Simulation summary

Task: estimate the DD-r²SCAN result for Mn replacing Al in wurtzite AlN (P63mc) (lowest-energy configuration for each charge state) (remark: not checked against measurements).
Answer: trace of the relaxation volume tensor for q = -1, E_F at the VBM 6.5 Å^3, defect relaxation volume in charge state -1 at E_F = E_CBM -0.5 Å^3, biaxial strain coefficient of the formation energy ((001) plane, tensile strain positive) in charge state -1, Fermi energy at the valence-band maximum -240 meV/% and dE^f/dε under [100] uniaxial tension, charge state -1, E_F = E_V -85 meV/%

Task: estimate the scalar-relativistic LDA result for an isolated pair of neutral Mg and Te atoms (lowest electronic state found, classical scattering by the repulsive part of the potential, by centre-of-mass energy) (remark: not checked against measurements).
Answer: elastic momentum-transfer cross section Q_m at 100 eV 3.78 Å², elastic momentum-transfer cross section Q_m at 300 eV 2.27 Å² and elastic momentum-transfer cross section Q_m at 1000 eV 1.15 Å²

Q: What does r²SCAN-D4//ωB97X-D3(BJ) give for the production of SiCl3⁻ plus AlCl2 by dissociative attachment of a free electron to vapor-phase Al(SiCl3)Cl2 (remark: not checked against measurements)?
A: The thermochemical threshold at 0 K is 0.04 eV.

Q: What does r²SCAN+rVV10 give for the reaction O-H* + SiH4 → O-SiH3* + H2 (first ligand exchange) on low-cristobalite SiO2(101) with 4.9 single silanol groups per square nanometre (1.63 nm² supercell)?
A: The Bader atomic charge Q(O) of the reacting atom in the transition-state structure is -1.55 e and the Bader atomic charge Q(Si) of the reacting atom in the transition-state structure is 2.88 e.

Q: What does harmonic transition-state theory on optB88-vdW//rev-vdW-DF2 give for the reaction Nb(Cp)* → Nb* + (Cp)* on Si-terminated NbSi2(10-12) (remark: the same calculation in rev-vdW-DF2 missed its lab check on barriers; the surface itself rearranges; a much lower path may exist; DFT didn't follow the whole path)?
A: The common logarithm of the rate constant of the back reaction in s⁻¹ per site, at 300 °C and unit coverages is 5.4.

Task: estimate the transition-state theory on CCSD(T)//PBE0-D3(BJ) result for the gas-phase reaction Ru(EtCp)2 + H2O → Ru(EtCp)(OH) + EtCpH (remark: not checked against measurements; the saddle lies below the separated products; the barrier from the reactants' complex may be much higher).
Answer: log10 of the pseudo-first-order rate constant in s⁻¹ at 100 Pa of co-reactant and 200 °C -21.0, log10 of the pseudo-first-order rate constant in s⁻¹ at 100 Pa of co-reactant and 300 °C -16.6 and log10 of the pseudo-first-order rate constant in s⁻¹ at 100 Pa of co-reactant and 400 °C -13.7

Q: What does scalar-relativistic MP2 give for a system of two uncharged Re atoms in free space (lowest potential curve found, separated-atom asymptote set to zero) (remark: not checked against measurements)?
A: The interatomic potential energy U(r) at r = 0.5 Å is 5214.0 eV.

Task: estimate the r2SCAN meta-GGA result for C replacing N in cubic BN (lowest-energy configuration for each charge state) (remark: not checked against measurements).
Answer: lowest principal value of the force dipole tensor at defect charge q = 0 (positive when it dilates the crystal) 2.6 eV, middle principal value of the elastic dipole tensor P_ij at q = 0 (positive = expands the crystal) 6.5 eV and largest principal value of the elastic dipole tensor in charge state 0 (positive for lattice expansion) 6.5 eV

Task: estimate the rev-vdW-DF2 result for fluorine atom replacing tellurium in a free-standing 2H-WTe2 monolayer (remark: such values missed their lab check).
Answer: (0/+) donor level above the valence band 0.53 eV, (0/+) donor level below the conduction band 0.57 eV, charge-state transition energy E(+1/0) on the absolute vacuum scale -4.37 eV, (−/0) acceptor level above the valence band 0.87 eV, (−/0) acceptor level below the conduction band 0.22 eV and charge-state transition energy E(0/-1) on the absolute vacuum scale -4.02 eV

Task: estimate the B2GP-PLYP-D3(BJ)//ωB97X-D3(BJ) result for gaseous VOBr2⁺ (singlet, cation of: dibromooxovanadium).
Answer: E(triplet) − E(singlet) 1.54 eV

Task: estimate the HSE06 on r²SCAN+rVV10 geometries result for rutile-phase TiO2 with 1 substitutional Hf on the Ti sublattice per 8-formula-unit supercell (pseudomorphic (110) layer, equibiaxial strain 0%, crystal symmetry C2/m) (remark: not checked against measurements; for one orientation of the dopants).
Answer: calculated band gap 3.54 eV

Q: What does rev-vdW-DF2//r²SCAN+rVV10 give for the ligand transfer F* + BCl3 → Cl* + BFCl2, which hands Cl to the added Al atom (originally bonded to 5 F) on α-AlF3(01-12) with a single AlF3 ad-unit (1.92 nm² supercell) (remark: r2SCAN+rVV10 missed its lab check on barriers; a higher saddle may lie on the way; much of the barrier may be the way back from a partly reacted state; the barrier may be largely the molecule's release from another site)?
A: The ΔE‡ relative to the adsorbed state is 1.07 eV, the E_TS − E_separated reactants is 0.28 eV, the barrier for the reverse step, starting from the adsorbed products is 0.84 eV and the effective activation energy E_a,eff (largest uphill climb from any state to a later one, desorption included) is 1.07 eV.

Q: What does r2SCAN meta-GGA give for a random bcc W0.917Ti0.083 alloy?
A: The lattice constant a is 3.166 Å, the mean Ti-Ti bond distance is 2.778 Å, the mean Ti-W bond distance is 2.751 Å and the mean W-W bond distance is 2.740 Å.

Task: estimate the rev-vdW-DF2//r²SCAN+rVV10 result for H2O adsorbed on fluorinated monoclinic ZrO2(001), with 7.5 bridging F per nm² (coverage 0.93 per nm², intact) (remark: not checked against measurements).
Answer: E_slab+ads − E_slab − E_ads,free -1.10 eV

Task: estimate the ωB97M-V//ωB97X-D3(BJ) result for the gas-phase dissociative electron attachment e⁻ + InH2(NHtBu) → InH2 + NHtBu⁻ (remark: not checked against measurements).
Answer: thermochemical threshold at 0 K 2.30 eV

Task: estimate the RPBE-D3//r²SCAN+rVV10 result for N2O adsorption on Si(100)-2×1 with a single H on each atom of every dimer (adsorbed without dissociation, 0.85/nm²) (remark: not checked against measurements; at best metastable, as a reacted form is lower in r2SCAN+rVV10).
Answer: E_slab+ads − E_slab − E_ads,free -0.14 eV

Task: estimate the rev-vdW-DF2//r²SCAN+rVV10 result for the removal of one surface atom as CuI(g) on bare Cu(110) following iodine adsorption, 1.4 × 10¹⁴ cm⁻² I added (0.72 nm² supercell) (remark: not checked against measurements; an upper bound).
Answer: energy of removal at the most favourable site found, using surface ligands where any are needed 3.88 eV

Q: What does r²SCAN+rVV10//rev-vdW-DF2 give for AlH(CH3)Cl(a) → AlH(CH3)(a) + Cl(a) on the Al-terminated (110) face of Al3Ti (remark: the same calculation in rev-vdW-DF2 missed its lab check)?
A: The activation energy (E_a) relative to the adsorbed reactant state is 0.25 eV and the E_TS − E(gas-phase reactant) is -1.72 eV.

Q: What does r2SCAN meta-GGA give for a Mo interstitial in monoclinic HfO2?
A: The shortest Mo–O bond length, q = +6 is 1.85 Å, the shortest Mo–O bond length, q = +5 is 1.90 Å, the shortest Mo–O bond length, q = +3 is 2.04 Å, the shortest Mo–O bond length, q = +2 is 2.06 Å, the shortest Mo–O bond length, q = +1 is 2.10 Å and the shortest Mo–O bond length, q = 0 is 2.12 Å.

Q: What does B2GP-PLYP-D3(BJ)//ωB97X-D3(BJ) give for the gas-phase dissociative ionization e⁻ + GeMe2(OMe)2 → GeMe2(OMe)⁺ + OCH3 + 2 e⁻ (remark: not checked against measurements)?
A: The thermochemical threshold at 0 K is 10.36 eV.

Task: estimate the r²SCAN+rVV10 result for Si3N4(10-10) (β phase, clean surface + 0.8 adsorbed HF per nm²) (1.32 nm² supercell) (remark: a rebuilt layer, which a real surface needn't reach).
Answer: mean net atomic charge (Bader) of added F with 1 Si neighbors -0.87 e and average F–Si distance for added F with 1 bonded Si neighbours 1.580 Å

Q: What does r²SCAN ΔSCF on r²SCAN+rVV10 geometries give for a C atom (in C2H6NSi; bonded to 3 H and N; one of 2 alike) of reacted SiH3(NMe2) (split into C2H6NSi (on Ru) and 3 × H (on Ru)) on bare Ru(0001) surface (surface coverage 0.99 nm⁻²) (remark: its lab check passed, but had no case like this; other products may be lower; the hole is probably overscreened in this small cell; a charge-transfer final state, so the main line may lie higher)?
A: The Fermi-referenced C 1s XPS binding energy calibrated to a single measured peak is 285.79 eV.

Q: What does ωB97X-D3(BJ) give for gaseous Nb(OEt)4 (name: tetraethoxoniobium)?
A: The Hirshfeld charge on Nb is 0.82 e, the Hirshfeld charge on each ethoxo ligand is -0.20 e, the Hirshfeld spin population on the Nb atom is 0.80 and the Hirshfeld spin population on each ethoxo ligand is 0.06.

Task: estimate the rev-vdW-DF2 result for AlH3I(a) → AlH2I(a) + H(a) on the Al-terminated (110) face of Al3Ta (remark: this method puts whole depositions too far uphill).
Answer: reaction energy with each species adsorbed separately 0.16 eV